Calculated properties

At the GGA-PBEsol level, cubic ordered KI0.25Cl0.75 (space group Pm-3m, #221) shows an energy of formation of -1.85 eV/atom.